DFT results

When an In atom (bonded to 6 O; to 5 O without the defect; 3.13 Å from the defect) at interstitial H (charge -1; as a hydroxyl; nearest metals Ga at 2.5 Å, In at 2.6 Å, In at 2.8 Å, In at 2.8 Å and In at 3.1 Å) in amorphous InGaZnO4 of low density (5.24 g/cm³) is calculated with LAK on r2SCAN geometries (remark: such values missed their lab check, which had only other elements; a learned potential made the glass; metals trap two of the electrons, and in HSE06 such forms are almost never as stable as charge +1), the ¹¹⁵In NQCC (C_Q) is 215 MHz.

When an In atom (bonded to 5 O; 3.35 Å from the defect) at interstitial H (charge -1; as a hydroxyl; nearest metals In at 2.3 Å, Zn at 2.4 Å, In at 2.6 Å, In at 2.7 Å and In at 3.4 Å) in a-In–Ga–Zn–O with cation ratio In:Ga:Zn = 4:1:1 is calculated with r2SCAN meta-GGA (remark: such values missed their lab check, which had only other elements; a learned potential made the glass; it may ionize in a larger cell; metals trap two of the electrons, and in HSE06 such forms are almost never as stable as charge +1; includes a lasting rearrangement of the glass), the ¹¹⁵In NQCC (C_Q) is 434 MHz and the η<sub>Q</sub> is 0.18.